First-principles data

compound	symmetry	method	result
Tl$_{2}$CrBr$_{4}$	I4/mmm, tetragonal	r2SCAN+U+rVV10	Bader partial charge averaged over Tl sites 0.73 e; Bader partial charge averaged over Cr sites 1.25 e; Bader partial charge averaged over Br sites -0.68 e
Ta$_{4}$NbMn$_{5}$	P4/mmm, tetragonal	DFT-r2SCAN	Bader partial charge averaged over Ta sites 0.74 e; Bader partial charge averaged over Nb sites 0.76 e; Bader partial charge averaged over Mn sites -0.74 e
C$_{12}$H$_{28}$O$_{4}$P$_{2}$PtS$_{4}$	P$\bar{1}$, triclinic	r2SCAN+rVV10	Bader partial charge averaged over Pt sites 0.26 e; Bader partial charge averaged over H sites 0.03 e; Bader partial charge averaged over C sites 0.13 e; Bader partial charge averaged over P sites 2.65 e; Bader partial charge averaged over O sites -1.35 e; Bader partial charge averaged over S sites -0.64 e
Ba$_{2}$NpTaO$_{6}$	C2/m, monoclinic	r2SCAN+U	Bader partial charge averaged over Ba sites 1.57 e; Bader partial charge averaged over Np sites 2.13 e; Bader partial charge averaged over Ta sites 2.97 e; Bader partial charge averaged over O sites -1.38 e
BaTaSe$_{3}$	P6$_{3}$/mmc, hexagonal	r2SCAN+rVV10	Bader partial charge averaged over Ba sites 1.52 e; Bader partial charge averaged over Ta sites 1.70 e; Bader partial charge averaged over Se sites -1.07 e
HoNiC$_{2}$	Amm2, orthorhombic	DFT-r2SCAN	Bader partial charge averaged over Ho sites 1.80 e; Bader partial charge averaged over Ni sites 0.11 e; Bader partial charge averaged over C sites -0.96 e
Gd$_{2}$InSbO$_{7}$	Imma, orthorhombic	DFT-r2SCAN	Bader partial charge averaged over Gd sites 2.20 e; Bader partial charge averaged over In sites 1.99 e; Bader partial charge averaged over Sb sites 3.07 e; Bader partial charge averaged over O sites -1.35 e
copper germanium selenide	Cc, monoclinic	DFT-r2SCAN	Bader partial charge averaged over Cu sites 0.43 e; Bader partial charge averaged over Ge sites 0.92 e; Bader partial charge averaged over Se sites -0.59 e
Fe$_{4}$Ni$_{5}$	I4/mmm, tetragonal	DFT-r2SCAN	Bader partial charge averaged over Fe sites 0.30 e; Bader partial charge averaged over Ni sites -0.24 e
Y4Ga12Ge	Im-3m	DFT-r2SCAN	Bader partial charge averaged over Y sites 1.58 e; Bader partial charge averaged over Ga sites -0.50 e; Bader partial charge averaged over Ge sites -0.35 e
NbCu3Zn2	P4/mmm	DFT-r2SCAN	Bader partial charge averaged over Nb sites 0.77 e; Bader partial charge averaged over Cu sites -0.36 e; Bader partial charge averaged over Zn sites 0.15 e
Sr$_{3}$CuAu$_{3}$	C2/m, monoclinic	DFT-r2SCAN	Bader partial charge averaged over Sr sites 1.37 e; Bader partial charge averaged over Cu sites -0.33 e; Bader partial charge averaged over Au sites -1.26 e
Ho$_{3}$Ni$_{6}$Ga$_{2}$	Im$\bar{3}$m, cubic	DFT-r2SCAN	Bader partial charge averaged over Ho sites 1.31 e; Bader partial charge averaged over Ni sites -0.55 e; Bader partial charge averaged over Ga sites -0.29 e
Ti$_{2}$Ru$_{4}$Ga$_{3}$	P$\bar{3}$m1, trigonal	DFT-r2SCAN	Bader partial charge averaged over Ti sites 1.43 e; Bader partial charge averaged over Ru sites -0.88 e; Bader partial charge averaged over Ga sites 0.22 e
K$_{2}$LiNpSe$_{4}$	P2/m, monoclinic	r2SCAN+rVV10	Bader partial charge averaged over K sites 0.79 e; Bader partial charge averaged over Li sites 0.91 e; Bader partial charge averaged over Np sites 1.89 e; Bader partial charge averaged over Se sites -1.09 e
BiInIrO$_{6}$	P$\bar{3}$1c, trigonal	DFT-r2SCAN	Bader partial charge averaged over Bi sites 2.11 e; Bader partial charge averaged over In sites 1.98 e; Bader partial charge averaged over Ir sites 2.25 e; Bader partial charge averaged over O sites -1.06 e
ScMgRh$_{2}$	Fm$\bar{3}$m, cubic	DFT-r2SCAN	Bader partial charge averaged over Sc sites 1.57 e; Bader partial charge averaged over Mg sites 1.58 e; Bader partial charge averaged over Rh sites -1.58 e
Rb$_{2}$NpI$_{6}$	R$\bar{3}$, rhombohedral	r2SCAN+rVV10	Bader partial charge averaged over Rb sites 0.86 e; Bader partial charge averaged over Np sites 1.90 e; Bader partial charge averaged over I sites -0.60 e
Co$_{3}$Mn$_{3}$Sn$_{2}$O$_{16}$	Cm, monoclinic	r2SCAN+U	Bader partial charge averaged over Co sites 1.68 e; Bader partial charge averaged over Mn sites 2.01 e; Bader partial charge averaged over Sn sites 2.59 e; Bader partial charge averaged over O sites -1.02 e
Ta2MnCoIr2Zn2	P-4m2	DFT-r2SCAN	Bader partial charge averaged over Ta sites 1.30 e; Bader partial charge averaged over Mn sites 0.38 e; Bader partial charge averaged over Co sites -0.12 e; Bader partial charge averaged over Ir sites -1.67 e; Bader partial charge averaged over Zn sites 0.24 e
LaPd$_{4}$Zn$_{6}$	P$\bar{6}$m2, hexagonal	DFT-r2SCAN	Bader partial charge averaged over La sites 1.63 e; Bader partial charge averaged over Pd sites -0.80 e; Bader partial charge averaged over Zn sites 0.27 e
Pt2AsO6	P42/mnm	DFT-r2SCAN	Bader partial charge averaged over Pt sites 1.64 e; Bader partial charge averaged over As sites 2.55 e; Bader partial charge averaged over O sites -0.97 e
La5Pt5Au2	C2/m	DFT-r2SCAN	Bader partial charge averaged over La sites 1.59 e; Bader partial charge averaged over Pt sites -1.25 e; Bader partial charge averaged over Au sites -0.85 e
Ni$_{4}$InSe$_{8}$	F$\bar{4}$3m, cubic	DFT-r2SCAN	Bader partial charge averaged over Ni sites 0.58 e; Bader partial charge averaged over In sites 1.06 e; Bader partial charge averaged over Se sites -0.42 e
Sr4AgN	No. 14	DFT-r2SCAN	Bader partial charge averaged over Sr sites 1.07 e; Bader partial charge averaged over Ag sites -2.19 e; Bader partial charge averaged over N sites -2.10 e
Cs2BaUSe4	P2/m	r2SCAN+rVV10	Bader partial charge averaged over Cs sites 0.78 e; Bader partial charge averaged over Ba sites 1.42 e; Bader partial charge averaged over U sites 2.01 e; Bader partial charge averaged over Se sites -1.25 e
Ag2PdF5	C2/c	DFT-r2SCAN	Bader partial charge averaged over Ag sites 0.82 e; Bader partial charge averaged over Pd sites 1.57 e; Bader partial charge averaged over F sites -0.64 e
Zr$_{6}$Rh$_{5}$Cu	Immm, orthorhombic	DFT-r2SCAN	Bader partial charge averaged over Zr sites 1.54 e; Bader partial charge averaged over Rh sites -1.66 e; Bader partial charge averaged over Cu sites -0.94 e
VCrB	Cmcm, orthorhombic	DFT-r2SCAN	Bader partial charge averaged over V sites 1.04 e; Bader partial charge averaged over Cr sites 0.00 e; Bader partial charge averaged over B sites -1.04 e
AgAuZn5	Imma	DFT-r2SCAN	Bader partial charge averaged over Ag sites -0.21 e; Bader partial charge averaged over Au sites -0.94 e; Bader partial charge averaged over Zn sites 0.23 e
ZrAl$_{5}$	Cmmm, orthorhombic	DFT-r2SCAN	Bader partial charge averaged over Zr sites 0.81 e; Bader partial charge averaged over Al sites -0.16 e
Rb$_{2}$NaPbBr$_{5}$	Cmc2$_{1}$, orthorhombic	r2SCAN+rVV10	Bader partial charge averaged over Rb sites 0.85 e; Bader partial charge averaged over Na sites 0.86 e; Bader partial charge averaged over Pb sites 1.20 e; Bader partial charge averaged over Br sites -0.75 e